tetragonal SrPdCuGe₂ (I-4m2, No. 119) / r2SCAN meta-GGA / electronic DOS in a window of about ±0.2 eV centered on the Fermi energy 0.449 states/eV per atom / isotropically averaged Drude plasma energy 5.504 eV / unscreened plasma energy in the basal plane 5.152 eV / bare c-axis plasma frequency ωp,c 6.148 eV / direction-averaged ρλ 12.04 10⁻¹⁶ Ω m² / in-plane ρλ product 12.71 10⁻¹⁶ Ω m²
orthorhombic Cr₂PdNi₃P₃ (Amm2, No. 38) / HSE06 hybrid DFT / atomic volume 12.1 Å^3/atom
STe2 (Fmmm) / HSE12s / calculated energy band gap 0.00 eV
ScZrZnCd (I4/mmm) / PET-MAD-S 1.6 (machine-learned potential) / ΔHf -0.24 eV/atom
orthorhombic TiSe₂ (Pbcn, No. 60), -2.4% (001) biaxial strain, out-of-plane dimension fixed / r2SCAN meta-GGA / nearest-neighbor distance averaged over all atoms 2.453 angstrom / distance from titanium to the closest atom in its first coordination shell 2.453 angstrom / largest Ti–ligand distance in the first coordination shell 2.635 angstrom
tetragonal LiCd₂GaS₄ (I-42m, No. 121), (001) plane strained biaxially by +3% / HSE03 / calculated energy band gap 2.78 eV
tetragonal BeCuAgSiS₄ (I-4, No. 82) / DFT (PBEsol) / me* 0.28 m₀
In2Al3Sb4As (R3m) / r2SCAN meta-GGA / frequency of the lowest Γ-point optical mode (negative values denote imaginary frequencies) 30.27 cm^-1
tetragonal ordered Sn₀.₂Si₀.₈C (I-4, No. 82) / HSE06 hybrid DFT / calculated direct band gap 3.018 eV
MoFe2Al (Fm-3m) / r2SCAN+SOC (remark: not the ground state; doubtful) / electronic DOS in a window of about ±0.2 eV centered on the Fermi energy 1.030 states/eV per atom / maximum local spin moment 2.132 Bohr magnetons / maximum absolute local orbital moment 0.066 Bohr magnetons
monoclinic Cd₂HgSeTe₂ (C2, No. 5) / DFT (PBEsol) (remark: without LO-TO splitting) / top zone-centre optical mode 184 cm^-1
Ta2Ge (I4/mcm) / r2SCAN+SOC / ΔHf -0.35 eV/atom